compound & space group & system & functional & remark & result \\
\hline
P on Si's site near the interface of HfO2/SiO2 on Si(001) & - & 2.1 Å into the Si from interface 1, the upper (001) face of Si against SiO2 & HSE06 & one site in one model; includes a wider rearrangement of the stack; this method missed its lab check & transition level above valence band of Si (+1/0) 0.65 eV \\
excess argon atom in a-TiSi & - & in one cell, at the most stable site, with nearby atoms Ti 2.58, Ti 2.60, Si 2.81, Si 2.83, Ti 3.15, Ti 3.25 Å away, without zero-point energy & RPBE on rescaled r²SCAN geometries & not checked against measurements; a site's energy may be too low, if the glass itself settled; a most stable site has a host atom moved to another place, and a lower one may have been missed; a learned potential made the glass & solution energy at the most stable site (per atom, from Ar gas) 4.09 eV \\
m-HfO2(001)/a-SiO2 heterostructure & - & O atom (bonded to 2 Si at 1.70 to 1.71 Å and 1 Hf at 2.43 Å; 1.6 Å from the defect's centre; 0.5 Å into the amorphous SiO2 from the interface) at an O vacancy (charge +2; 0.6 Å into the amorphous SiO2 from the interface) in a stack & PBEsol ΔSCF on HSE06 geometries & atoms' shifts narrowly missed their lab check; one small model of the interface; atoms move off their sites; includes this model's interface dipole & core-level O 1s binding-energy shift (relative to the mean line inside the monoclinic HfO2 without the defect) 2.99 eV; initial-state part of the O 1s shift (relative to the mean line inside the monoclinic HfO2 without the defect) 2.12 eV; final-state (screening) part of the O 1s shift (relative to the mean line inside the monoclinic HfO2 without the defect) 0.87 eV \\
MgO & Fm-3m & N on O's site, net spin 1 μB at charge +2 and 2 μB at charge +1 & HSE06 & one charge is never the lowest (negative U); a lower electronic state was found; one vibration describes it poorly; such values missed their lab check & effective phonon energy (charge +2, along the +2/+1 configuration coordinate) 109 meV; Huang Rhys factor (charge +1, from the geometry of charge +2) 120; effective phonon energy (charge +1, along the +2/+1 configuration coordinate) 44 meV \\
polar orthorhombic (Pca21) ZrO2 with Ba on 6.25% of the cation sites and compensating vacancies on 3.12% of the O sites & - & clamped to the polar phase's (001) plane at 0% biaxial strain, in its own lowest orientation, one quasi-random Zr30Ba2O62 cell & r²SCAN+rVV10 & not checked against measurements & shortest edge of the pseudocubic cell 5.056 Å; middle edge of the pseudocubic cell 5.143 Å; longest edge of the pseudocubic cell 5.315 Å \\
4H-SiC & No. 186 & Al-vacancy pair (Al_Si–V_Si), hexagonal and quasi-cubic Si sites, net spin 1 μB at charge 0 and 2 μB at charge -1, metastable configuration at charge 0 & r²SCAN & the same atoms are lower as another defect; may be a broken-symmetry spin state; the spin is unsure; the pair isn't bound at some charges; such barriers missed their lab check, and real ones can be far lower & classical capture barrier from the configuration-coordinate curves (hole capture at charge -1) 0.06 eV; Marcus capture barrier (hole capture at charge -1) 0.03 eV \\
hydroxylated monoclinic ZrO2 (-111) facet with 4.5 μ-OH groups per nm² & - & Zr atom (in C7H10NZr; bonded to N and 6 C, and to 2 O of the surface) of the adsorbed product of the step O-Zr(C5H5)(NMe2)2* → O-Zr(C5H5)(NMeCH2)* + HNMe2 (earlier: ZrCp(NMe2)3 binds at O-H and loses NMe2 as HNMe2), areal coverage of 0.75 per square nanometer & HSE06 ΔSCF on r²SCAN+rVV10 geometries & its lab check passed, but had no case like this; the product may have lower forms; less sure for a transition metal in a compound & core-level Zr 3d5/2 binding-energy shift (relative to the substrate's own line) -1.36 eV \\
ZrN & No. 225 & unsupported 3.04-nm-thick nanosheet with (111) faces, made, atomic layers: 23, termination: Zr on both faces & PBEsol on rescaled r²SCAN geometries & not checked against measurements & excess energy over the bulk crystal (0 K, surplus atoms referred to Zr metal) 0.092 eV/atom; excess energy per nominal surface area (0 K, surplus atoms referred to Zr metal) 1.90 J/m² \\
(110) CuCl surface & - & ligand transfer Cl* + Hdmae → dmae* + HCl (dmae = 2-dimethylaminoethoxide), which hands dmae to a top Cu atom (originally bonded to 3 Cl), 1.60 nm² surface cell & r²SCAN+rVV10 & other bonds change too; the saddle may be that of another motion; the whole slab distorted, so it may not be the real surface & zero-point correction to the activation barrier (from the adsorbed state) -0.12 eV \\
single Na adatom on Si(100)-(2×1), with one OH and one H on each dimer, and every OH on the same side of the row & - & - & PBEsol & the same calculation in r2SCAN+rVV10 missed its lab check on barriers; a lower route may have been missed & hopping diffusion barrier in the easiest direction 0.405 eV; hopping diffusion barrier in the second easiest direction 0.813 eV \\
amorphous In-Ga oxide (In:Ga = 2:1) & - & In atom (neighbours O at 1.99, 2.03, 2.07 and 2.22 Å; nearest metal Ga at 3.00 Å; 2.51 Å from the defect) at an O vacancy (charge +2; the missing O was bonded to 3 In; nearest metals In at 2.2 Å, In at 2.3 Å, In at 2.5 Å, In at 3.4 Å and In at 3.4 Å) & HSE06 ΔSCF on r²SCAN geometries & not checked against measurements; a learned potential made the glass; without the cell's charged background, about 0.2 eV higher per unit of positive charge & core-level In 3d binding-energy shift (relative to its element's mean in the defect-free film) 0.82 eV \\
a single Ag adatom on bare RuO2(110) & - & - & RPBE & the same calculation in r2SCAN+rVV10 missed its lab check on metal adatoms; the slab's magnetism may be an artefact & adsorption energy from the free atom (negative if bound) -1.008 eV \\